First-principles data

Q: What does r2SCAN ΔSCF on r2SCAN+rVV10 geometries give for a surface Y atom (bonded to 5 O, and to Br of the adsorbate; 0.9 Å below the adsorbate-free surface's top heavy atom; one of 3 alike) beside reacted HBr (split into Br (on Y) and H (on O)) on bare (111) slab of bixbyite-phase Y2O3 (adsorption density 0.52 nm⁻²) (remark: its lab check passed, but had no case like this; its calibration, in a metal, may not carry over; other products may be lower; less sure for a transition metal in a compound)?
A: The EB(Y 3d5/2) (adsorbate-free surface E_vac = 0, calibrated to one experimental line) is 161.04 eV.